Computed values

compound	space group	method	remark	energy of formation [eV/atom]
As₄Se₃ (tetraarsenic triselenide)	Pnma	HSE06+D3(BJ)	-	-0.03
FePtNi2N	P4/mmm	DFT (r2SCAN)	not the ground state; doubtful	-0.14
Mg₂CaN₂O₈	P3̄	RPA@r2SCAN	-	-1.38
SrBaNa₂Sb₂	P4̄m2	DFT (PBEsol)	-	-0.78